{"formula": "CNNb₂ (010)", "sg": "#12", "case": "thickness t = 6.3 Å", "xc": "PBE", "surface formation energy [J m⁻²]": 2.54}
{"formula": "NTi (001)", "case": "thickness t = 10.5 Å", "xc": "PBE", "remark": "doubtful: it includes the strain energy of another functional's geometry", "surface formation energy [J m⁻²]": 1.16}
{"formula": "AuLi₂P (0001)", "sg": "#194", "case": "thickness t = 15.6 Å", "xc": "LDA", "remark": "doubtful: it includes the strain energy of another functional's geometry", "surface formation energy [J m⁻²]": 0.51}
{"formula": "Mo2Re", "sg": "Fmmm", "case": "(001) surface, 19.9 Å film", "xc": "LDA", "remark": "doubtful: it includes the strain energy of another functional's geometry", "surface formation energy [J m⁻²]": 3.37}